Simulation summary

| Crystal | Space group | Theory | Remark | Heat of formation [eV/atom] | expt. |
|---|---|---|---|---|---|
| trigonal CsSrInCl$_{6}$ | P312, trigonal | r2SCAN | - | -2.09 | - |
| monoclinic BaGd$_{2}$O$_{3}$ | C2/m, monoclinic | r2SCAN | - | -2.93 | - |
| tetragonal Y$_{2}$AuCu$_{3}$ | P4mm, tetragonal | PBEsol | - | -0.33 | - |
| tetragonal Rb$_{2}$HgGeSe$_{4}$ | I-42m, tetragonal | r2SCAN+SOC | - | -0.84 | - |
| tetragonal Y$_{4}$Si$_{2}$N | I4/mmm, tetragonal | r2SCAN | - | -1.05 | - |
| Rb3KH4 | Pm-3m | r2SCAN+D3(BJ) | - | -0.29 | - |
| monoclinic NbWS$_{4}$ | P2/m, monoclinic | LDA | doubtful: it includes the strain energy of another functional's geometry | -0.90 | - |
| tetragonal beryllium oxide | P4$_{2}$/mnm, tetragonal | r2SCAN+D3(BJ)-ATM | - | -2.98 | BeO (hexagonal, P63mc): formation enthalpy = -610.9 kJ/mol (293 K) |
| cubic Mn$_{2}$FeSn | F-43m, cubic | HSE06 | - | 0.17 | - |
| monoclinic ordered Cs$_{0.25}$Rb$_{0.25}$K$_{0.5}$Cl | P2/m, monoclinic | WC | - | -2.27 | - |
| orthorhombic PdNi$_{2}$AgCu$_{2}$ | Cmmm, orthorhombic | MACE-MPA-0 (machine-learned potential) | - | 0.32 | - |
| trigonal SrCaNBr | P-3m1, trigonal | SG4 | - | -1.35 | - |
| trigonal ordered Hg$_{0.25}$Mg$_{0.75}$Se$_{0.75}$Te$_{0.25}$ | P3m1, trigonal | PET-OMat-S (machine-learned potential) | - | -0.93 | - |
| Tl2PdHgCl6 | C2/m | PET-MAD-S 1.6 (machine-learned potential) | - | -0.94 | - |
| triclinic As$_{4}$S$_{7}$ | P-1, triclinic | r2SCAN+D3(BJ) | - | -0.03 | - |
| rhombohedral NiPt$_{3}$Au$_{4}$ | R-3m, rhombohedral | LDA | doubtful: it includes the strain energy of another functional's geometry | 0.10 | - |
| monoclinic TaOCl$_{2}$Br | C2/m, monoclinic | LDA | doubtful: it includes the strain energy of another functional's geometry | -1.94 | - |
| ZrPdSi | P-62m | r2SCAN | - | -1.00 | - |
| tetragonal NaSbW$_{2}$O$_{8}$ | I-4, tetragonal | SCAN | doubtful: it includes the strain energy of another functional's geometry | -2.08 | - |
| cubic NaBaAlH$_{6}$ | F-43m, cubic | PET-OMAD-S+D3(BJ) (machine-learned potential) | - | -0.38 | - |
| monoclinic Zr$_{5}$Te | C2/m, monoclinic | PBEsol | - | -0.27 | - |
| rhombohedral Na$_{2}$Li$_{2}$CaP$_{2}$ | R-3m, rhombohedral | r2SCAN | - | -0.83 | - |
| CaAgGa3 | I-4m2 | r2SCAN+SOC | - | -0.41 | - |
| monoclinic ordered BaGa$_{2}$Se$_{1.5}$S$_{0.5}$Te$_{2}$ | Pm, monoclinic | PET-MAD-S 1.6 (machine-learned potential) | - | -1.13 | - |